Calculated properties

methylated amorphous SiO2 with 2.8 × 10¹⁴ Si-CH3/cm² and 1.4 × 10¹⁴ OH/cm² (SiOCH model), reaction OH* + Si(OH)(OtBu)3 → C12H27O4Si* + H2O (Si(OH)(OtBu)3 = tris(tert-butoxy)(hydroxy)silane), 1.45 nm² supercell | r2SCAN+rVV10 (remark: this method missed its lab check on barriers; one patch of a glass that a learned potential made; the slab may have a lower form) | activation energy from the adsorbed state 1.49 eV | apparent activation energy relative to the separated reactants 0.40 eV
a-Si3N4 with 4.3 NH2/nm² and 4.3 NH/nm², reaction C2H2N3* + H2 → triazole + H* at a full inhibitor layer of 1,2,4-triazole (bound by triazole + NH2* → C2H2N3* + NH3; 3.4 per nm²), 1.16 nm² supercell | optB88-vdW//r2SCAN+rVV10 (remark: r2SCAN+rVV10 missed its lab check on layers' densities and losses; its edge-sharing tetrahedra may be unusually reactive; one patch of a glass that a learned potential made; the slab has a lower form) | activation energy from the adsorbed state 2.94 eV | apparent activation energy relative to the separated reactants 2.80 eV | reaction energy from the separated reactants to the separated products 0.95 eV
aminated m-HfO2(001) with 3.8 bridging NH2 and 3.8 bridging OH per nm², etch step *Hf + *OH + HCl(g) → *Hf-Cl + H2O(g) (HCl turning OH into H2O), 1.06 nm² surface cell | HSE06-D3(BJ)//r2SCAN+rVV10 (remark: not checked against measurements; the surface is metastable, as it has a lower form) | activation barrier relative to the adsorbed state 0.12 eV | ETS relative to the separated reactants -0.20 eV
Si(111) covered by 1 ML H (one per top Si atom), etch step Cl2(g) → Cl (on a further Si) + Cl (on a further Si), with the surface's Si-Si and Si-Si and Si-H parted (the first reaction of Cl2 near the Si-Si back bond of (*Si)2SiCl2; once the site has reacted with 1 HCl), 1.15 nm² surface cell | rev-vdW-DF2//r2SCAN+rVV10 (remark: r2SCAN+rVV10 missed its lab check on barriers; another bond may react more easily) | activation barrier relative to the adsorbed state 0.54 eV | ETS relative to the separated reactants 0.27 eV | Ea,rev 1.24 eV | effective barrier, defined as the largest rise from any state to a later state 0.54 eV
Si0.5Ge0.5(100)-(2×1), with one F on each dimer atom, etch step (*Si)2(*SiF)GeF + F(g) → (*Si)2GeF2 + *SiF• (F• breaking the Ge-Si dimer bond, from the Ge side), at a site where one Ge atom starts bonded to F at 1.74, Si at 2.40, Si at 2.41, Si at 2.46 Å, 1.22 nm² cell | r2SCAN+rVV10 (remark: this method missed its lab check on barriers; a barrierless path may exist; its electronic state is in doubt; one random arrangement of the alloy; semilocal DFT tends to lower or remove radicals' barriers) | ETS − EIS 0.14 eV | ETS relative to the separated reactants -2.76 eV | Ea,rev 0.46 eV
clean (100) surface of copper, reaction Hf(NEtMe)4 → C12H31HfN4* + H* (by C-H scission; Hf(NEtMe)4 = tetrakis(ethylmethylamido)hafnium), 1.01 nm² supercell | RPBE//r2SCAN+rVV10 (remark: r2SCAN+rVV10 missed its lab check on barriers; crowded by its periodic images) | activation energy from the adsorbed state 1.14 eV | apparent activation energy relative to the separated reactants 2.81 eV
amorphous InGaZnO4 surface with an OH density of 6.9 nm⁻², reaction O-WF5* + H2O → O-WF4(OH)* + HF (co-reactant's ligand exchange; following O-H* + WF6 → O-WF5* + HF; the grafted W is bonded to one O and one OH of the surface), 1.16 nm² surface cell | RPBE//r2SCAN+rVV10 (remark: r2SCAN+rVV10 missed its lab check on barriers; one patch of a glass that a learned potential made) | activation barrier relative to the adsorbed state 0.71 eV | TS energy vs. separated reactants 0.59 eV | reverse activation energy from the adsorbed products 0.52 eV
amorphous Al2O3 surface with an OH density of 7.2 nm⁻², reaction OH* + EtSH → SEt* + H2O (EtSH = ethanethiol), 1.11 nm² supercell | optB88-vdW//r2SCAN+rVV10 (remark: r2SCAN+rVV10 missed its lab check on barriers; an unconfirmed saddle; one patch of a glass that a learned potential made; other bonds change too; the slab has a lower form) | activation energy from the adsorbed state 0.82 eV | apparent activation energy relative to the separated reactants -0.09 eV
Ge(001) surface with a 2×1 surface unit cell and H termination, reaction Si3H8(g) + H* → SiH3* + Si2H6(g) (exchange with a surface group; the molecule's Si atom gives one of its own H atoms to the leaving group, and takes the surface's) at a surface Ge atom, 2.56 nm² surface cell | RPBE//r2SCAN+rVV10 (remark: not checked against measurements; a higher saddle may lie on the way) | activation barrier relative to the adsorbed state 1.58 eV | TS energy vs. separated reactants 1.99 eV | reverse activation energy from the adsorbed products 1.97 eV | overall activation energy, largest rise from any state to a later one, with desorption included 1.99 eV
vitreous TiO2, reaction Ti-O + NH3 → Ti-NH2 + H-O of one molecule with one Ti-O bond, breaking one 1.92 Å bond, chosen for its low saddle-point energy, between an attacked Ti with 5 O ligands and a leaving O linking 3 Ti at 105° and 114° to the bond | r2SCAN+rVV10 (remark: barely checked against measurements; a learned potential made the glass; other bonds change too; probably about 0.2 eV too low, to judge by coupled cluster on molecules; the search is unsure in glasses with a metal; includes the molecule's move from another atom, where it may react more easily; the attacked bond doesn't fully break) | barrier to reaction from the molecule's energetically most favourable state beside the bond 1.17 eV